Calculated properties

At the DFT-r2SCAN level, LaY2Ge4 (space group Immm, #71) shows an electrons per atom (filled shells, La 5d) of 2.2, a band centre from the Fermi level (filled shells, La 5d) of -2.41 eV, an electrons per atom (filled shells, La 4f) of 0.2, a band centre from the Fermi level (filled shells, La 4f) of -1.51 eV, an electrons per atom (filled shells, Y 4d) of 2.1 and a band centre from the Fermi level (filled shells, Y 4d) of -2.22 eV.

According to DFT-r2SCAN, CaSc5Pd6 (space group Cmmm, #65) has a mean Bader basin volume (Ca) of 12.6 Å³, a mean Bader basin volume (Sc) of 11.1 Å³ and a mean Bader basin volume (Pd) of 25.4 Å³.

According to r²SCAN+rVV10 shifted to the HSE06 gap, C6H4LiNO3 (space group C2/c, #15) has a refractive index at long wavelengths of 1.79, an electronic permittivity of 3.22, a refractive index at 589 nm of 1.87, a birefringence at long wavelengths of 0.511, a birefringence at 589 nm of 0.616 and a Abbe number of 14.

According to DFT-r2SCAN, SrCuGe (space group Imm2, #44) has a reflectance (450 nm) of 50 %, a reflectance (550 nm) of 47 %, a reflectance (633 nm) of 47 % and a reflectance (650 nm) of 48 %.

At the DFT-r2SCAN level, LaIrPF (space group P4/nmm) shows a states at the Fermi level per eV per atom of its element (La 5d) of 0.13, a states at the Fermi level per eV per atom of its element (La 4f) of 0.027, a states at the Fermi level per eV per atom of its element (Ir 5d) of 0.088, a states at the Fermi level per eV per atom of its element (P 3p) of 0.066 and a states at the Fermi level per eV per atom of its element (F 2p) of 0.005.

According to DFT-r2SCAN, Sc4RuAl (space group F-43m) has a density of 4.12 g/cm³.

According to DFT-HSE06, TiTaN (space group Pnma) has a calculated band gap with spin-orbit coupling of 0.00 eV.

At the DFT-HSE06 level, LaTeS (space group P4/nmm) shows a calculated band gap with spin-orbit coupling of 0.00 eV.

At the DFT-r2SCAN level, RhPdZnIn (space group F-43m, #216) shows an interband ε2 (3 eV) of 9.4 and an interband ε2 (5 eV) of 10.

At the DFT-r2SCAN level, Zn3In3Ga8 (space group Immm, #71) shows a unscreened plasma energy of free electrons of 6.95 eV, a least unscreened plasma energy over polarisations of 6.31 eV, a lowest plasmon of 12.83 eV, a plasmonic quality −ε1/ε2 at 633 nm of 1.5, a sunlight absorbed by an opaque piece of 14 % and a daylight through a 10 nm film of 9 %.

At the DFT-r2SCAN level, CuSbSe (space group P2_13, #198) shows a nearest neighbours (Cu–Se) of 2.57 Å and a nearest neighbours (Sb–Se) of 2.64 Å.

At the r²SCAN+rVV10 level, Ba4US6 (space group R-3c, #167) shows an electron density of states mass of 6.1 m_e, an effective density of conduction states at 300 K of 3.8e+20 per cm³, a distance to the next conduction band of its spin of 0.00 eV, a hole mass of 26 m_e, a hole density of states mass of 8.3 m_e and an effective density of valence states at 300 K of 6e+20 per cm³.